DFT results

W2SeS2Te (space group Cm, no. 8), +1% uniaxial strain along [001] | r2SCAN+rVV10 | longest W bond length in the first coordination shell: 2.715 Å | ⟨ε_⊥⟩: -0.211 %
monoclinic WO3 (space group P2_1/c, no. 14), -1% uniaxial strain along [100] | r²SCAN | longest W bond length in the first coordination shell: 2.150 Å | ⟨ε_⊥⟩: 1.742 %
WMoSe4 (space group Cm), at 6 GPa | HSE06+D3 | longest W bond length in the first coordination shell: 2.494 Å | relative volume variation: -9.941 %
orthorhombic WP, +1.5% biaxial strain in the (001) plane | r²SCAN | longest W bond length in the first coordination shell: 2.556 Å | strain perpendicular to the (001) plane: -1.109 %
W3Rh5 (space group Amm2, no. 38), at 1.5 GPa | r²SCAN | longest W bond length in the first coordination shell: 2.805 Å | relative volume variation: -0.477 %
NbW3 (space group Immm, no. 71), at 8 GPa | r²SCAN | longest W bond length in the first coordination shell: 2.762 Å | relative volume variation: -2.668 %